Calculated properties

scalar-relativistic PBE0 predicts that the S + Hg system (two neutral atoms in free space) (vs. E_cm, classical scattering on the repulsive part of V(r), lowest state found) (remark: not checked against measurements) has a σ_m at 100 eV of 4.20 Å², a σ_m at 300 eV of 2.64 Å², a σ_m at 1000 eV of 1.44 Å² and a σ_m at 3000 eV of 0.733 Å². scalar-relativistic ωB97M-V predicts that the Ne + Os system (two neutral atoms in free space) (vs. E_cm, classical scattering on the repulsive part of V(r), lowest state found) (remark: not checked against measurements) has a σ_m at 100 eV of 3.34 Å², a σ_m at 300 eV of 2.00 Å², a σ_m at 1000 eV of 1.05 Å² and a σ_m at 3000 eV of 0.526 Å². scalar-relativistic PBE0 gives the Si + Lu system (two neutral atoms in free space) (vs. E_cm, classical scattering on the repulsive part of V(r), lowest state found) (remark: not checked against measurements) a σ_m at 100 eV of 3.92 Å², a σ_m at 300 eV of 2.38 Å², a σ_m at 1000 eV of 1.22 Å² and a σ_m at 3000 eV of 0.619 Å². scalar-relativistic MP2 gives an isolated pair of neutral V and Sb atoms (lowest electronic state found, classical scattering by the repulsive part of the potential, by centre-of-mass energy) (remark: not checked against measurements) a σ_m at 100 eV of 4.60 Å², a σ_m at 300 eV of 2.81 Å², a σ_m at 1000 eV of 1.45 Å² and a σ_m at 3000 eV of 0.755 Å². scalar-relativistic r2SCAN gives the Cl + Cd system (two neutral atoms in free space) (vs. E_cm, classical scattering on the repulsive part of V(r), lowest state found) (remark: not checked against measurements) a σ_m at 100 eV of 4.02 Å², a σ_m at 300 eV of 2.44 Å² and a σ_m at 1000 eV of 1.31 Å². scalar-relativistic LDA predicts that the Li + Hg system (two neutral atoms in free space) (vs. E_cm, classical scattering on the repulsive part of V(r), lowest state found) (remark: not checked against measurements) has a σ_m at 100 eV of 2.31 Å², a σ_m at 300 eV of 1.23 Å², a σ_m at 1000 eV of 0.552 Å² and a σ_m at 3000 eV of 0.233 Å². scalar-relativistic PBE0 predicts that the Br + Sb system (two neutral atoms in free space) (vs. E_cm, classical scattering on the repulsive part of V(r), lowest state found) (remark: not checked against measurements) has a σ_m at 100 eV of 5.11 Å², a σ_m at 300 eV of 3.18 Å², a σ_m at 1000 eV of 1.77 Å² and a σ_m at 3000 eV of 0.923 Å². scalar-relativistic ωB97M-V predicts that the Mo + I system (two neutral atoms in free space) (vs. E_cm, classical scattering on the repulsive part of V(r), lowest state found) (remark: not checked against measurements) has a σ_m at 100 eV of 5.68 Å², a σ_m at 300 eV of 3.56 Å², a σ_m at 1000 eV of 1.94 Å² and a σ_m at 3000 eV of 1.05 Å². scalar-relativistic PBE0 gives an isolated pair of neutral Fe and Ir atoms (lowest electronic state found, classical scattering by the repulsive part of the potential, by centre-of-mass energy) (remark: not checked against measurements) a σ_m at 100 eV of 4.00 Å², a σ_m at 300 eV of 2.66 Å², a σ_m at 1000 eV of 1.56 Å² and a σ_m at 3000 eV of 0.876 Å². scalar-relativistic LDA gives the Cl + Re system (two neutral atoms in free space) (vs. E_cm, classical scattering on the repulsive part of V(r), lowest state found) (remark: not checked against measurements) a σ_m at 100 eV of 4.02 Å², a σ_m at 300 eV of 2.55 Å², a σ_m at 1000 eV of 1.38 Å² and a σ_m at 3000 eV of 0.710 Å². scalar-relativistic CCSD(T) predicts that an isolated pair of neutral Cr and Te atoms (lowest electronic state found, classical scattering by the repulsive part of the potential, by centre-of-mass energy) (remark: not checked against measurements) has a σ_m at 100 eV of 4.65 Å². scalar-relativistic ωB97M-V predicts that the Rb + Sn system (two neutral atoms in free space) (vs. E_cm, classical scattering on the repulsive part of V(r), lowest state found) (remark: not checked against measurements) has a σ_m at 100 eV of 5.37 Å², a σ_m at 300 eV of 3.27 Å², a σ_m at 1000 eV of 1.81 Å² and a σ_m at 3000 eV of 0.949 Å². scalar-relativistic LDA predicts that an isolated pair of neutral Kr and In atoms (lowest electronic state found, classical scattering by the repulsive part of the potential, by centre-of-mass energy) (remark: not checked against measurements) has a σ_m at 100 eV of 5.03 Å², a σ_m at 300 eV of 3.13 Å², a σ_m at 1000 eV of 1.76 Å² and a σ_m at 3000 eV of 0.916 Å². scalar-relativistic Hartree-Fock predicts that the Na + W system (two neutral atoms in free space) (vs. E_cm, classical scattering on the repulsive part of V(r), lowest state found) (remark: not checked against measurements) has a σ_m at 100 eV of 3.72 Å², a σ_m at 300 eV of 2.13 Å², a σ_m at 1000 eV of 1.09 Å² and a σ_m at 3000 eV of 0.547 Å². scalar-relativistic Hartree-Fock predicts that an isolated pair of neutral O and Re atoms (lowest electronic state found, classical scattering by the repulsive part of the potential, by centre-of-mass energy) (remark: not checked against measurements) has a σ_m at 100 eV of 2.76 Å², a σ_m at 300 eV of 1.74 Å², a σ_m at 1000 eV of 0.925 Å² and a σ_m at 3000 eV of 0.450 Å². scalar-relativistic LDA gives the Li + Ni system (two neutral atoms in free space) (vs. E_cm, classical scattering on the repulsive part of V(r), lowest state found) (remark: not checked against measurements) a σ_m at 100 eV of 1.39 Å², a σ_m at 300 eV of 0.725 Å², a σ_m at 1000 eV of 0.300 Å² and a σ_m at 3000 eV of 0.116 Å².